Calculated properties

- C3 Pb1 Si2 (space group P6₃mc): PBEsol volume per atom 13 Å³/atom
- Ni3 Ru1 Si4 (space group R3): PET-OMat-S (machine-learned potential) K0 199 GPa
- AuIn4 (space group C2/m), +0.8% uniaxial strain along [010]: PBEsol volume per atom 24 Å³/atom
- Ga1 Hg2 Ni3 (space group P4/mmm): PET-OMat-S (machine-learned potential) volume per atom 15 Å³/atom
- Ge1 Si1 Sn1 (space group Imm2), -1.6% biaxial strain in the (100) plane: PBE volume per atom 26 Å³/atom
- Al1 As1 In1 Sb1 (space group P3m1): rSCAN theoretical bandgap energy 0.3 eV
- Ca2 Co2 Cu1 O5 (space group C2): r²SCAN max. atomic spin moment ms 2.630 Bohr magnetons
- O9 Sr3 Ti2 Zr1 (space group Cmmm): LDA conduction-band effective mass 0.57 mₑ
- Ti1 W3 (space group Cmmm): PBEsol calculated density 15.90 g/cm3, mean distance to the closest neighbouring atom 2.717 Å, lattice parameter a 3.151 Å, b-axis length 4.476 Å, c 8.877 Å, avg. NN distance at the Ti site (8 neighbors) 2.733 Å
- Cu1 O2 Rb3 (space group P2₁/c): PBEsol min. Cu–1NN distance 1.796 Å, distance from copper to the furthest atom in its first coordination sphere 1.797 Å
- K2ZnSiH8 (space group P3m1): r2SCAN+D3(BJ) calculated density 1.454 g/cm3, mean distance to the closest neighbouring atom 1.729 Å, lattice parameter a 5.725 Å, c 7.235 Å, mean first-shell distance at the K site 2.819 Å
- Bi1 Mn1 Sb1 Te4, 2D sheet: PBEsol E_vac − E_CBM 4.2 eV
- BaSrZr2O6 (space group Pmm2): LDA conduction-band effective mass 0.50 mₑ
- CrF₂ (chromous fluoride) (space group P2₁/c), +2.4% biaxial strain in the (100) plane, other dimensions held: r2SCAN+rVV10 (remark: without LO-TO splitting) maximum zone-center phonon frequency (no LO-TO splitting) 500 cm⁻¹
- Al3 Cr1 La1 Zn1 (space group Pmma): PBE volume per atom 19 Å³/atom
- In2GaAlO6 (space group R3): SevenNet-l3i5 (machine-learned potential) lowest zone-center optical phonon frequency (negative if imaginary) 136.6 cm⁻¹